MS-PBEl gives scandium oxide [P6_3/mmc, no. 194] a formation energy of -3.44 eV/atom. Measurements on Sc2O3 (Ia-3) find a formation enthalpy of -1906.7 kJ/mol (298 K).
r2SCAN predicts that wurtzite GaAs [P63mc] (+2.25% shear strain between [0001] and [11-20]) has a lowest zone-center optical phonon frequency (negative if imaginary) of 60.77 cm^-1.